DFT results

Q: What does PET-MAD-S 1.6 (machine-learned potential) give for HfTaGe [P4/nmm]?
A: The wavenumber of the lowest-lying optical phonon at the Brillouin zone centre (negative if imaginary) is 81.66 1/cm.

Task: estimate the PET-OMat-S (machine-learned potential) result for monoclinic Ba2InTe4 [P2_1/m].
Answer: wavenumber of the lowest-lying optical phonon at the Brillouin zone centre (negative if imaginary) 35.00 1/cm

Task: estimate the PBEsol result for orthorhombic CuSbTe [Pnma].
Answer: wavenumber of the lowest-lying optical phonon at the Brillouin zone centre (negative if imaginary) 29.53 1/cm

Task: estimate the PBEsol result for tetragonal Ru2NiAl2 [I4mm].
Answer: wavenumber of the lowest-lying optical phonon at the Brillouin zone centre (negative if imaginary) 140.1 1/cm

Task: estimate the PBEsol result for monoclinic Ni7Zn3 [C2/m].
Answer: wavenumber of the lowest-lying optical phonon at the Brillouin zone centre (negative if imaginary) 103.6 1/cm

Task: estimate the rigid-ion Morse (force field) result for orthorhombic Ca2ZnO3 [Immm].
Answer: wavenumber of the lowest-lying optical phonon at the Brillouin zone centre (negative if imaginary) -146.5 1/cm

Task: estimate the PBEsol result for VPt4Pd2 [C2/m].
Answer: wavenumber of the lowest-lying optical phonon at the Brillouin zone centre (negative if imaginary) 102.2 1/cm

Q: What does PBEsol give for orthorhombic Al5P2AsSb2 [Imm2]?
A: The wavenumber of the lowest-lying optical phonon at the Brillouin zone centre (negative if imaginary) is 56.62 1/cm.

Task: estimate the MACE-MPA-0 (machine-learned potential) result for monoclinic Pb6S5Te [P2/m].
Answer: wavenumber of the lowest-lying optical phonon at the Brillouin zone centre (negative if imaginary) -50.76 1/cm

Q: What does MACE-MPA-0 (machine-learned potential) give for monoclinic CsRbHOCl [Cm] (remark: doubtful)?
A: The wavenumber of the lowest-lying optical phonon at the Brillouin zone centre (negative if imaginary) is 40.15 1/cm.

Task: estimate the PET-OMat-S (machine-learned potential) result for TaV2N [C2/m].
Answer: wavenumber of the lowest-lying optical phonon at the Brillouin zone centre (negative if imaginary) 168.3 1/cm

Task: estimate the PBEsol result for hexagonal Zr3Mn3Ge2Si [P-62m].
Answer: wavenumber of the lowest-lying optical phonon at the Brillouin zone centre (negative if imaginary) 98.88 1/cm

Task: estimate the PBEsol result for tetragonal YMnPdSi2 [I-4m2].
Answer: wavenumber of the lowest-lying optical phonon at the Brillouin zone centre (negative if imaginary) 150.1 1/cm

Task: estimate the PET-OMat-S (machine-learned potential) result for monoclinic CuHgInTe3 [Cm].
Answer: wavenumber of the lowest-lying optical phonon at the Brillouin zone centre (negative if imaginary) 27.56 1/cm

Q: What does SevenNet-l3i5 (machine-learned potential) give for tetragonal TaWGe2Si2 [P4/mmm]?
A: The wavenumber of the lowest-lying optical phonon at the Brillouin zone centre (negative if imaginary) is 97.93 1/cm.

Task: estimate the PET-OMat-S (machine-learned potential) result for orthorhombic Mg3LaY2Ir3 [Amm2].
Answer: wavenumber of the lowest-lying optical phonon at the Brillouin zone centre (negative if imaginary) 71.19 1/cm